Computed values

At the ωB97M-V//ωB97X-D3(BJ) level, gaseous V(iPr)Cl2 (name: dichloro(isopropyl)vanadium) (remark: not checked against measurements) shows an adiabatic ionization energy of 8.15 eV. At the r²SCAN+rVV10 level, the Ru(10-10) surface carrying 17.4 adsorbed oxygen atoms per nm², with no termination before adsorption (A = 0.92 nm² per surface cell) (remark: a rebuilt layer, which a real surface needn't reach; r2SCAN+rVV10's magnetism here may be an artefact) shows a mean Bader charge (added O bonded to 3 Ru) of -0.82 e and a mean O-Ru bond length (added O bonded to 3 Ru) of 2.000 Å.